Simulation summary

Si$_2$(ads) on Ru(10$\bar{1}$5) | rev-vdW-DF2 (remark: an adsorbate's atoms are at most weakly bonded to each other) | shortest bond from adsorbate Si to surface Ru: 2.41 Å | Si-Si bond length within the adsorbate: 2.87 Å
Si3N4 on the polar faces of GaN, N atom (bonded to 2 Si at 1.72 to 1.73 Å and 1 Ga at 1.95 Å; 1.3 Å into the amorphous Si3N4 from the interface at the Ga face (0001) of GaN) in a stack | DFT-HSE06 (remark: one small model of the interface) | intrinsic-atomic-orbital (IAO) charge of N (ground state): -1.04 e
bare Mo(110), reaction MoO2Cl2 → MoOCl2* + O* at a full inhibitor layer of 1-hexyne (bound by BuCCH → C6H9* + ½ H2; 5.9 per nm²), less one molecule per cell,, 1.54 nm² cell, gas at 10 Pa | transition-state theory on optB88-vdW//r²SCAN+rVV10 (remark: not checked against measurements; from a constrained structure, not a true saddle; other bonds change too; the top may be a constrained point on the way into the layer; with estimated vibrations) | log10 of the net rate per site in s⁻¹, ignoring competing reactions (250 °C): 2.9 | log10 of the net rate per site in s⁻¹, ignoring competing reactions (400 °C): 2.1 | log10 of the net rate per site in s⁻¹, ignoring competing reactions (550 °C): 1.7
thermal PtSi ALD on PtSi(011) (Si termination, b < a < c) with PtCl2(CO)2 as the precursor and SiH4 followed by H2 as co-reactants, doses: 10 Pa for 2 s then 100 Pa for 10 s then 100 Pa for 10 s, with 5 s purges | a mean-field microkinetic model on r²SCAN+rVV10//rev-vdW-DF2 (worse than guessing on published processes) (remark: this model missed its lab check; growth from the precursor alone may be false; the model has no sink for the precursor's carbon, so any that stays limits growth; some by-products' volatility is assumed; saturation is unsure, as dense layers rebuild the surface; a dose's limit may be the assumed depth at some temperatures) | lowest temperature of the ALD window (scanned from 50 to 400 °C): 325 °C